First-principles data

Si2GeO6 (#5); PBEsol; volume 13.1 Å³/atom
CdGeN2 (#122), gallium replacing cadmium, 1 out of 10; TASK; calculated widest gap near the Fermi level 1.684 eV; calculated gap between filled and empty levels 0.000 eV
Fe2Sb3 (#167), (10-11)-oriented surface, thickness t = 5.2 Å; HISS; net magnetic moment 1.00 μB/atom
Ti4Ru5Al (#123), hafnium replacing titanium (14-fold site), with 25% hafnium; PBEsol; density of states within about 0.4 eV of the Fermi level 0.302 states/eV per atom